First-principles data

r2SCAN meta-GGA gives ZnO:Mo (P63mc, [Mo] = 2.6×10²¹ cm⁻³, 6.25% of Zn sites) (neutral dopants arranged periodically, fixed undoped r2SCAN cell, without spin-orbit interaction) (remark: not checked against measurements) a mean energy of the lowest minority-spin Mo d level in the conduction band (above the valence band edge) of 3.88 eV, a bottom of the lowest minority-spin Mo d level in the conduction band (above the valence band edge) of 3.73 eV, a top of the lowest minority-spin Mo d level in the conduction band (above the valence band edge) of 4.05 eV, a filling of the lowest minority-spin Mo d level in the conduction band of 0.0 % and a share on Mo of the lowest minority-spin Mo d level in the conduction band of 71 %.